Computed values

cubic FrCsTeCl6 (F-43m, #216) | LC-ωPBE | Fr2TeCl6–Cs2TeCl6 mixing energy (Fm-3m endmembers as reference): 0.279 meV per atom